First-principles data

compound; system; theory; remark; Ir 4f7/2 BE (vs. EF, one-point calibration to experiment) [eV]; ΔBE(Ir 4f7/2) vs. the substrate peak [eV]
adsorbate-free Ir(111); "surface Ir atom (bonded to 9 Ir, and to Si of the adsorbate; level with the adsorbate-free surface's top heavy atom) beside intact adsorbed SiCl4, adsorption density 0.98 nm⁻²"; PBEsol ΔSCF on r2SCAN+rVV10 geometries; "its lab check passed, but had no case like this; at best metastable, as a reacted form is lower"; 60.51; -0.30